{"compound": "(C2H3N3)2(I2)", "space_group": "P-1", "method": "r²SCAN+D4", "formation energy [eV/atom]": 0.03}
{"compound": "ThS2O7(SO4)", "space_group": "C2", "method": "r²SCAN+rVV10", "density [g/cm³]": 4.29, "energy above competing phases [meV/atom]": 18, "cohesive energy [eV/atom]": 5.10}
{"compound": "GdBiF6", "space_group": "Amm2", "method": "r2SCAN", "bulk modulus [GPa]": 98}
{"compound": "BeB2S4", "space_group": "I-42m", "method": "r2SCAN", "formation energy [eV/atom]": -0.61}
{"compound": "Zr3Fe", "space_group": "C2/m", "method": "r2SCAN", "lead of parallel spins with both orders on one structure [meV per magnetic atom]": -22.1, "change of the lead of parallel spins for each 1% more volume [meV per magnetic atom]": -0.98, "size of the moments with parallel spins over that in the opposed order": 0.94, "excess volume of parallel spins over the opposed order [%]": -0.20}
{"compound": "BiAuTe2", "space_group": "Pnma", "method": "HSE06", "calculated band gap [eV]": 1.01}
{"compound": "Na2MnH2O", "space_group": "Cc", "method": "r2SCAN", "formation energy [eV/atom]": -0.83}
{"compound": "LaZnPO", "space_group": "P4/nmm", "method": "r2SCAN", "density [g/cm³]": 5.75, "energy above competing phases [meV/atom]": -115, "cohesive energy [eV/atom]": 5.00}